First-principles data

Cs₂PbCl₂Br₂ [I4/mmm, tetragonal] was studied in PBEsol, where its C13 equals 7.23 GPa, its C33 equals 30.37 GPa, its C44 equals 3.51 GPa, its Poisson's ratio (Hill) equals 0.323, its vL (polycrystal) equals 2.503 km s⁻¹ and its transverse acoustic velocity vT in polycrystalline form equals 1.279 km s⁻¹.

Within PBEsol, Rh₄Ni [R3̄m, rhombohedral] is found to have a C13 of 147.4 GPa, a C33 of 522.0 GPa, a C44 of 138.7 GPa, a highest spin magnetic moment among all atomic sites of 0.514 Bohr magnetons, a Poisson's ratio (Hill) of 0.264 and a vL (polycrystal) of 6.360 km s⁻¹.

La2PdO2 [I4/mmm] was studied in PBEsol, where its C13 equals 35.07 GPa, its C33 equals 103.4 GPa, its C44 equals 8.35 GPa and its Poisson's ratio (Hill) equals 0.341.

Within PBEsol, CaHgBr₂ [R3̄m, rhombohedral] is found to have a C13 of 3.36 GPa, a C33 of 8.50 GPa, a C44 of 2.11 GPa, a Poisson's ratio (Hill) of 0.262, a vL (polycrystal) of 1.711 km s⁻¹ and a transverse acoustic velocity vT in polycrystalline form of 0.972 km s⁻¹.

Mn₂FePdNi₂ [P4mm, tetragonal] was studied in PBEsol, where its C13 equals 168.6 GPa, its C33 equals 230.1 GPa, its C44 equals 112.1 GPa, its highest spin magnetic moment among all atomic sites equals 3.545 Bohr magnetons, its Poisson's ratio (Hill) equals 0.326 and its vL (polycrystal) equals 5.514 km s⁻¹.

YAgS₂ [P3m1, trigonal] was studied in PBEsol, where its C13 equals 52.09 GPa, its C33 equals 106.9 GPa, its C44 equals 9.49 GPa, its Poisson's ratio (Hill) equals 0.378, its vL (polycrystal) equals 4.499 km s⁻¹ and its transverse acoustic velocity vT in polycrystalline form equals 1.991 km s⁻¹.

Within PBEsol, La₂CrAl₃ [P6₃/mmc, hexagonal] is found to have a C13 of 46.00 GPa, a C33 of 143.8 GPa, a C44 of 54.39 GPa, a highest spin magnetic moment among all atomic sites of 2.833 Bohr magnetons, a Poisson's ratio (Hill) of 0.216 and a vL (polycrystal) of 4.989 km s⁻¹.

Within PBEsol, MnFe₄Pt₄Ni [P4mm, tetragonal] (remark: not the ground state) is found to have a C13 of 167.6 GPa, a C33 of 318.4 GPa, a C44 of 124.6 GPa, a highest spin magnetic moment among all atomic sites of 3.414 Bohr magnetons and a Poisson's ratio (Hill) of 0.296.